r2SCAN+rVV10 gives the etch step (*Si)(*SiH)2SiH + HBr(g) → (*Si)(*SiH)2SiBr + H2(g) (HBr replacing H) on (110) surface of silicon with every outermost atom terminated by a single hydrogen atom (computational cell spanning 1.25 nm² in the surface plane) (remark: not checked against measurements) a ΔE_ads prior to reaction (< 0 when bound) of -0.13 eV, an E(separated products) − E(separated reactants) of -0.88 eV and an adsorbed product complex energy with respect to the isolated reactants of -0.11 eV.